Calculated properties

We ran r²SCAN on NaMgZnBO₃Br₂ (R3) and found that its m_h* (harmonic average over directions) is 2.914 m₀.